DFT results

Calculations on B8 BaO (initial space group P63/mmc) with rigid-ion Morse (force field) yield an energy relative to the rocksalt structure of 68.76 meV/atom.

With PET-MAD-S 1.6 (machine-learned potential), we obtain for MgO in #221 an energy relative to the rocksalt structure of 810.7 meV/atom.

Calculations on TiN in P63/mmc (started as wurtzite) with HSE06 hybrid DFT (remark: doubtful: it includes the strain energy of another functional's geometry) yield an energy relative to the rocksalt structure of 129.6 meV/atom.

With RPA@r2SCAN, we obtain for SrO in #221 an energy relative to the rocksalt structure of 385.3 meV/atom.

With PET-OMAD-S (machine-learned potential), we obtain for B2 RbI an energy relative to the rocksalt structure of 19.32 meV/atom.